| crystal | case | functional | remark | Bader charge of the reacting Si atom at the transition state [e] | Bader charge of the reacting Cl atom at the transition state [e] | Bader charge of the reacting H atom at the transition state [e] |
|---|---|---|---|---|---|---|
| methylated amorphous SiO₂ with 2.8 × 10¹⁴ Si-CH₃/cm² and 1.4 × 10¹⁴ OH/cm² (SiOCH model) | reaction C2H3O2* + HCl → AcOH + Cl* at a full inhibitor layer of acetic acid (bound by AcOH + OH* → C2H3O2* + H2O; 0.7 per nm²), in-plane cell area 1.45 nm² | r2SCAN+rVV10 | one patch of a glass that a learned potential made; the saddle covers only part of the step; the slab may have a lower form | 3.29 | -0.76 | 0.62 |